Computed values

PBEsol on HSE06 geometries gives the nitrogen–vacancy complex (N_O–V_O) in monoclinic ZrO₂ (P2₁/c, monoclinic) (charge 0, spin 1/2, on the O site with 4 Zr at a mean 2.21 Å and the O site with 3 Zr at a mean 2.09 Å, about C1 symmetry, nucleus: Zr with 6 O at 2.04 to 2.27 Å, with the most spin) (remark: hardly checked against measurements for such a metal; the orbital term is left out, and may be large; the isotropic part lacks core polarization) an axial ⁹¹Zr hyperfine coupling b (A∥ = a + 2b) of -14.0 MHz.